CaPd6Bi (space group P4/mmm), Eu substituting for Ca, 1 in 4 / HSE06 / density of states within about 0.4 eV of the Fermi level 0.354 states/eV per atom / spin polarisation near the Fermi level 26.43 % / net spin moment of the cell 6.901 μB / largest spin moment on one atom 6.837 μB
Ag4Cu (space group #139), point defect Zn_Ag (next to 8 Ag and 4 Cu), 1 in 20 / HSE06 / density of states within about 0.4 eV of the Fermi level 0.222 states/eV per atom
Ba2Pt3ZnSi4 (space group #21), point defect La_Ba, 1 in 6 / r2SCAN / density of states within about 0.4 eV of the Fermi level 0.421 states/eV per atom
Co5Al4Ge (space group #123), point defect Ni_Co (site 2 of 3), 1 in 20 / r2SCAN (remark: doubtful) / density of states within about 0.4 eV of the Fermi level 0.325 states/eV per atom / spin polarisation near the Fermi level 37.96 % / net spin moment of the cell 7.765 μB / largest spin moment on one atom 0.801 μB
Pd5Au6 (space group #12), point defect Cd_Pd (next to 6 Au and 6 Pd), 1 in 15 / HSE12 / density of states within about 0.4 eV of the Fermi level 0.278 states/eV per atom
Ta6V7 (space group R-3m) / HSEsol / density of states within about 0.4 eV of the Fermi level 0.713 states/eV per atom
SrCu2O3 (space group #65), point defect In_Sr, 1 in 6 / PBEsol / density of states within about 0.4 eV of the Fermi level 0.312 states/eV per atom
PtPdAgB (space group R3m), neutral Pt vacancy, 28-atom cell / mBEEF / density of states within about 0.4 eV of the Fermi level 0.229 states/eV per atom
Zr4PN2 (space group Cmcm), neutral P vacancy, 28-atom cell / r2SCAN / density of states within about 0.4 eV of the Fermi level 0.451 states/eV per atom
Ca2Cu3Zn (space group #69), point defect La_Ca (next to 10 Cu and 2 Zn), 1 in 12 / PBEsol / density of states within about 0.4 eV of the Fermi level 0.510 states/eV per atom
Ca4MgAg5 (space group #123), point defect Sc_Ca (8-fold site), 1 in 16 / vdW-DF-C09 / density of states within about 0.4 eV of the Fermi level 0.586 states/eV per atom
FePtCu (space group Imm2) / r2SCAN / density of states within about 0.4 eV of the Fermi level 0.492 states/eV per atom / spin polarisation near the Fermi level -44.14 % / largest spin moment on one atom 3.274 μB